Computed values

* monoclinic ordered Mg0.25Hg0.75Se0.25S0.25Te0.5 (space group Pm): r²SCAN minimum optical phonon frequency ω_min at the Γ point (imaginary modes negative) 13.02 cm^-1
* monoclinic Ni2BiPTe2 (space group Pm): HSE06 density of states N(E) averaged over approximately E_F ± 0.4 eV 0.351 states/eV per atom